{"formula": "non-crystalline SiO2 with 4.1 surface OH groups per square nanometer", "case": "reaction [C4H10O3P]* + Mo(cht)(CO)3 → [C4H10O3P]Mo(cht)(CO)2* + CO (Mo(cht)(CO)3 = tricarbonyl(cycloheptatriene)molybdenum) at a full inhibitor layer of butylphosphonic acid (bound by BuPO3H2 + OH* → PC4H10O3* + H2O; 3.4 per nm²), less one molecule per cell,, 1.45 nm² supercell, gas pressure 10 Pa", "xc": "transition-state theory on optB88-vdW//r2SCAN+rVV10", "remark": "not checked against measurements; an unconfirmed saddle; one patch of a glass that a learned potential made; the slab has a lower form; with estimated vibrations", "Arrhenius activation energy for reaction from the adsorbed state (250 °C) [eV]": 1.30, "log10(k/s⁻¹) from the adsorbed state at 250 °C": 0.7, "log10 of the rate constant of the reverse reaction in s⁻¹ at 250 °C": 9.2, "log10 of the reactive sticking coefficient at 250 °C": -8.4}
{"formula": "amorphous Si3N4 film surface with NH2 and NH site densities of 4.3 and 4.3 nm⁻², respectively", "case": "reaction [C2F3O2]* + Ru(tmm)(CO)3 → [C2F3O2]Ru(tmm)(CO)2* + CO (Ru(tmm)(CO)3 = tricarbonyl(trimethylenemethane)ruthenium) at a full inhibitor layer of CF3COOH (bound by CF3COOH + NH2* → C2O2F3* + NH3; 3.4 per nm²), 1.16 nm² supercell, gas pressure 10 Pa", "xc": "transition-state theory on rev-vdW-DF2//r2SCAN+rVV10", "remark": "not checked against measurements; an unconfirmed saddle; its edge-sharing tetrahedra may be unusually reactive; one patch of a glass that a learned potential made; the slab has a lower form; with estimated vibrations", "Arrhenius activation energy for reaction from the adsorbed state (250 °C) [eV]": 1.77, "log10(k/s⁻¹) from the adsorbed state at 250 °C": -3.6, "log10 of the rate constant of the reverse reaction in s⁻¹ at 250 °C": 11.2, "log10 of the reactive sticking coefficient at 250 °C": -18.2}
{"formula": "non-crystalline HfO2 with 6.7 surface OH groups per square nanometer", "case": "reaction benzotriazole → C6H4N3* + H* (by N-H scission), 1.19 nm² supercell, gas pressure 10 Pa", "xc": "transition-state theory on r2SCAN+rVV10", "remark": "this method missed its lab check on sticking probabilities; one patch of a glass that a learned potential made", "Arrhenius activation energy for reaction from the adsorbed state (250 °C) [eV]": 0.02, "log₁₀ of the Arrhenius prefactor for the surface reaction starting from the adsorbed state, in s⁻¹, at 250 °C": 12.7, "log10(k/s⁻¹) from the adsorbed state at 250 °C": 12.5, "log10 of the forward turnover frequency in s⁻¹ at 250 °C, neglecting the reverse reaction": 4.3}
{"formula": "amorphous WO3 slab with a surface OH density of 4.1 per nm², modeling the native oxide on tungsten", "case": "reaction O-H* + Ru(acac)2(CO)2 → O-Ru(acac)(CO)2* + Hacac (Ru(acac)2(CO)2 = bis(acetylacetonato)dicarbonylruthenium), 1.46 nm² supercell, gas pressure 10 Pa", "xc": "transition-state theory on optB88-vdW//r2SCAN+rVV10", "remark": "r2SCAN+rVV10 missed its lab check on sticking probabilities; a higher saddle may lie on the way; one patch of a glass that a learned potential made; the saddle covers only part of the step", "Arrhenius activation energy for reaction from the adsorbed state (250 °C) [eV]": 0.99, "log10(k/s⁻¹) from the adsorbed state at 250 °C": 3.8, "log10 of the rate constant of the reverse reaction in s⁻¹ at 250 °C": 7.3, "log10 of the reactive sticking coefficient at 250 °C": -3.0}
{"formula": "bare TiN(100) slab", "case": "reaction Mo(PhEt)2 → C16H19Mo* + H* (by C-H scission, on the surface's metal atoms; Mo(PhEt)2 = bis(ethylbenzene)molybdenum) at a full inhibitor layer of pyridine (bound by pyridine → C5H4N* + ½ H2; 4.5 per nm²), 1.78 nm² supercell, gas pressure 10 Pa", "xc": "transition-state theory on rev-vdW-DF2//r2SCAN+rVV10", "remark": "not checked against measurements; its electronic state is in doubt; other bonds change too; the inhibitors move aside, over an unknown barrier; with estimated vibrations", "Arrhenius activation energy for reaction from the adsorbed state (250 °C) [eV]": 2.49, "log10(k/s⁻¹) from the adsorbed state at 250 °C": -11.2, "log10 of the rate constant of the reverse reaction in s⁻¹ at 250 °C": -3.1}
{"formula": "amorphous MoO3 with 4.1 OH per nm² (a model of molybdenum's native oxide)", "case": "reaction O-H* + MoO2(acac)2 → O-MoO2(acac)* + Hacac (MoO2(acac)2 = bis(acetylacetonato)dioxomolybdenum), 1.46 nm² cell, gas at 10 Pa", "xc": "transition-state theory on r2SCAN+rVV10", "remark": "this method missed its lab check on sticking probabilities; from a constrained structure, not a true saddle; one patch of a glass that a learned potential made; with estimated vibrations", "Arrhenius activation energy for reaction from the adsorbed state (250 °C) [eV]": 1.91, "log₁₀ of the Arrhenius prefactor for the surface reaction starting from the adsorbed state, in s⁻¹, at 250 °C": 11.1, "log10(k/s⁻¹) from the adsorbed state at 250 °C": -7.3, "log10 of the rate constant of the reverse reaction in s⁻¹ at 250 °C": -0.7, "log10 of the reactive sticking coefficient at 250 °C": -10.4}
{"formula": "amorphous Al2O3 with 7.2 OH per nm², carrying the product of MoCl5 → MoCl4* + Cl* (with one of the surface's O pulled off it and onto the Mo in the product's settled form, so that the unit has no bond to the surface)", "case": "reaction MoOCl4* + H2 → MoHOCl3* + HCl, 1.11 nm² cell, gas at 10 Pa", "xc": "transition-state theory on r2SCAN+rVV10", "remark": "not checked against measurements; one patch of a glass that a learned potential made; the precursor's own reaction is doubtful; the slab has a lower form", "Arrhenius activation energy for reaction from the adsorbed state (250 °C) [eV]": 1.00, "log₁₀ of the Arrhenius prefactor for the surface reaction starting from the adsorbed state, in s⁻¹, at 250 °C": 9.6, "log10(k/s⁻¹) from the adsorbed state at 250 °C": -0.1, "log10 of the rate constant of the reverse reaction in s⁻¹ at 250 °C": 11.0, "kB T² d ln k_des/dT for the gaseous product at 250 °C [eV]": 0.45, "log₁₀ of the Arrhenius prefactor for desorption of the gaseous reaction product, in s⁻¹, at 250 °C": 15.3}
{"formula": "Cu2O(100) slab with 5.6 bridge-bonded OH per nm² (native Cu oxide model)", "case": "reaction O-H* + RuO4 → O-RuO3(OH)*, 1.43 nm² supercell, gas pressure 10 Pa", "xc": "transition-state theory on HSE06-D3(BJ)//r2SCAN+rVV10", "remark": "r2SCAN+rVV10 missed its lab check on sticking probabilities; a lower path may exist; a structure isn't fully relaxed; an electron probably moves on adsorption; its electronic state is in doubt; the path was followed in a higher electronic state", "Arrhenius activation energy for reaction from the adsorbed state (250 °C) [eV]": 0.76, "log10(k/s⁻¹) from the adsorbed state at 250 °C": 5.2, "log10 of the forward turnover frequency in s⁻¹ at 250 °C, neglecting the reverse reaction": 4.2}
{"formula": "bare ruthenium(0001)", "case": "reaction HfCp(NMe2)3 → C11H22HfN3* + H* (by C-H scission; HfCp(NMe2)3 = (cyclopentadienyl)tris(dimethylamido)hafnium), 1.01 nm² supercell, gas pressure 10 Pa", "xc": "transition-state theory on rev-vdW-DF2//r2SCAN+rVV10", "remark": "this method missed its lab check on sticking probabilities; crowded by its periodic images", "Arrhenius activation energy for reaction from the adsorbed state (250 °C) [eV]": 0.28, "log10(k/s⁻¹) from the adsorbed state at 250 °C": 10.4, "log10 of the rate constant of the reverse reaction in s⁻¹ at 250 °C": 4.1, "log10 of the reactive sticking coefficient at 250 °C": 0.0}
{"formula": "bare Mo(110)", "case": "reaction MoCl5 → MoCl4* + Cl* at a full inhibitor layer of diethyl disulfide (bound by Et2S2 → 2 C2H5S*; 2.6 per nm²), less one molecule per cell,, 1.54 nm² cell, gas at 10 Pa", "xc": "transition-state theory on r2SCAN+rVV10", "remark": "not checked against measurements; an unconfirmed saddle; the inhibitors move aside, over an unknown barrier; with estimated vibrations", "Arrhenius activation energy for reaction from the adsorbed state (400 °C) [eV]": 0.14, "log₁₀ of the Arrhenius prefactor for the surface reaction starting from the adsorbed state, in s⁻¹, at 400 °C": 13.2, "log10(k/s⁻¹) from the adsorbed state at 400 °C": 12.1, "log10 of the rate constant of the reverse reaction in s⁻¹ at 400 °C": 11.1, "log10 of the forward turnover frequency in s⁻¹ at 400 °C, neglecting the reverse reaction": 4.1}
{"formula": "a-Si2N2O with mixed termination (1.7 NH2 + 3.4 OH + 3.4 NH per nm²)", "case": "reaction PH2(tBu) → C4H10P* + H* (by P-H scission, with the H going to the surface's N or O, opening one of the surface's Si-N bonds; PH2(tBu) = (tert-butyl)phosphine), 1.18 nm² supercell, gas pressure 10 Pa", "xc": "transition-state theory on r2SCAN+rVV10", "remark": "this method missed its lab check on sticking probabilities; its edge-sharing tetrahedra may be unusually reactive; one patch of a glass that a learned potential made; the slab has a lower form", "Arrhenius activation energy for reaction from the adsorbed state (250 °C) [eV]": 1.72, "log₁₀ of the Arrhenius prefactor for the surface reaction starting from the adsorbed state, in s⁻¹, at 250 °C": 11.5, "log10(k/s⁻¹) from the adsorbed state at 250 °C": -5.2, "log10 of the rate constant of the reverse reaction in s⁻¹ at 250 °C": -2.7, "log10 of the forward turnover frequency in s⁻¹ at 250 °C, neglecting the reverse reaction": -12.8}
{"formula": "bare tungsten(110)", "case": "reaction SiMe3(NEt2) → C7H18NSi* + H* (by C-H scission; SiMe3(NEt2) = (diethylamino)trimethylsilane), 1.13 nm² supercell, gas pressure 10 Pa", "xc": "transition-state theory on rev-vdW-DF2//r2SCAN+rVV10", "remark": "this method missed its lab check on sticking probabilities", "Arrhenius activation energy for reaction from the adsorbed state (250 °C) [eV]": 0.30, "log10(k/s⁻¹) from the adsorbed state at 250 °C": 8.9, "log10 of the rate constant of the reverse reaction in s⁻¹ at 250 °C": -0.2, "log10 of the reactive sticking coefficient at 250 °C": -1.7}
{"formula": "bare platinum(111)", "case": "reaction MoO2Cl2 → MoO2Cl* + Cl* at a full inhibitor layer of 3-hexyne (bound by hexyne → C6H9* + ½ H2; 3.0 per nm²), 1.67 nm² supercell, gas pressure 10 Pa", "xc": "transition-state theory on r2SCAN+rVV10", "remark": "not checked against measurements; an unconfirmed saddle; with estimated vibrations", "Arrhenius activation energy for reaction from the adsorbed state (400 °C) [eV]": 2.08, "log₁₀ of the Arrhenius prefactor for the surface reaction starting from the adsorbed state, in s⁻¹, at 400 °C": 12.3, "log10(k/s⁻¹) from the adsorbed state at 400 °C": -3.3, "log10 of the rate constant of the reverse reaction in s⁻¹ at 400 °C": 9.3, "log10 of the forward turnover frequency in s⁻¹ at 400 °C, neglecting the reverse reaction": -11.2}
{"formula": "hydroxylated monoclinic ZrO2 (-111) surface with a bridging OH density of 4.5 nm⁻²", "case": "reaction O-H* + MoCl5 → O-MoCl4* + HCl at a full inhibitor layer of bis(dimethylamino)dimethylsilane (bound by SiMe2(NMe2)2 + H* → SiC4H12N* + C2H7N; 2.3 per nm²), 1.33 nm² supercell, gas pressure 10 Pa", "xc": "transition-state theory on rev-vdW-DF2//r2SCAN+rVV10", "remark": "not checked against measurements; a structure isn't fully relaxed; from a constrained structure, not a true saddle; the reference layer relaxed to a lower form; with estimated vibrations", "Arrhenius activation energy for reaction from the adsorbed state (400 °C) [eV]": 3.41, "log10(k/s⁻¹) from the adsorbed state at 400 °C": -13.2, "log10 of the reactive sticking coefficient at 400 °C": -27.9}
{"formula": "Si(100)-(2×1), with one H on each dimer atom", "case": "reaction Mo(CO)6 → Mo(CO)5* + CO, 1.18 nm² cell, gas at 10 Pa", "xc": "transition-state theory on rev-vdW-DF2//r2SCAN+rVV10", "remark": "this method missed its lab check on sticking probabilities", "Arrhenius activation energy for reaction from the adsorbed state (250 °C) [eV]": 1.40, "log10(k/s⁻¹) from the adsorbed state at 250 °C": 0.1, "log10 of the rate constant of the reverse reaction in s⁻¹ at 250 °C": 5.1, "log10 of the reactive sticking coefficient at 250 °C": -14.1}
{"formula": "bare copper(111)", "case": "reaction Hf(NMe2)4 → C8H23HfN4* + H* (by C-H scission; Hf(NMe2)4 = tetrakis(dimethylamido)hafnium) at a full inhibitor layer of CF3COOH (bound by CF3COOH → C2O2F3* + ½ H2; 6.1 per nm²), 1.48 nm² supercell, gas pressure 10 Pa", "xc": "transition-state theory on r2SCAN+rVV10", "remark": "not checked against measurements; a higher saddle may lie on the way; a surface atom is drawn up, over an unknown barrier; an unconfirmed saddle; the adsorbed precursor is ionized, so this holds only at about one per cell; the inhibitors move aside, over an unknown barrier; with estimated vibrations", "Arrhenius activation energy for reaction from the adsorbed state (250 °C) [eV]": 3.24, "log₁₀ of the Arrhenius prefactor for the surface reaction starting from the adsorbed state, in s⁻¹, at 250 °C": 9.9, "log10(k/s⁻¹) from the adsorbed state at 250 °C": -21.3}
{"formula": "bare cobalt(0001)", "case": "reaction MoCl5 → MoCl5* (between the inhibitors) at a full inhibitor layer of acetic acid (bound by AcOH → C2H3O2* + ½ H2; 6.8 per nm²), less one molecule per cell,, 1.47 nm² supercell, gas pressure 10 Pa", "xc": "transition-state theory on rev-vdW-DF2//r2SCAN+rVV10", "remark": "not checked against measurements; from a constrained structure, not a true saddle; the adsorbed precursor is ionized, so this holds only at about one per cell; the inhibitors move aside, over an unknown barrier; the top may be a constrained point on the way into the layer; with estimated vibrations", "Arrhenius activation energy for reaction from the adsorbed state (400 °C) [eV]": 0.27, "log10(k/s⁻¹) from the adsorbed state at 400 °C": 10.2, "log10 of the forward turnover frequency in s⁻¹ at 400 °C, neglecting the reverse reaction": 4.1}